Calculated properties

We ran PBEsol on HSE06 geometries on Si on C's site next to interstitial F in 4H-SiC in P63mc (4H polytype, charge 0, spin 1/2, on the hexagonal site of C, about Cs symmetry, nucleus: C with 4 Si at 1.86 to 1.90 Å, 3.17 Å from the atom with the most spin) (remark: this charge is never the stable one) and found that its carbon-13 contact hyperfine coupling is 15.5 MHz, its axial component b of the carbon-13 hyperfine tensor (A∥ = a + 2b) is 5.93 MHz and its atomic spin population (Voronoi partitioning) is 0.058 electrons. We ran r2SCAN on HSE06 geometries on Li_C in diamond (carbon) (charge -1, spin 1, about Cs symmetry, nucleus: C with 4 C at 1.53 to 1.55 Å, 2.38 Å from the atom with the most spin, mean of 2 alike) (remark: in a test radical the isotropic part was over 25% off the all-electron value) and found that its carbon-13 contact hyperfine coupling is 14.7 MHz and its axial component b of the carbon-13 hyperfine tensor (A∥ = a + 2b) is 2.44 MHz.